Computed values

Task: estimate the PBEsol+SOC result for a (001) slab of PtNi2 (No. 141) (5.5 Å slab).
Answer: surface energy 2.28 J/m2